Simulation summary

| Crystal | Space group | Method | Volume per atom [Å^3/atom] |
|---|---|---|---|
| Cr6C5 | C2/m, #12 | PET-OMat-S (machine-learned potential) | 9.3 |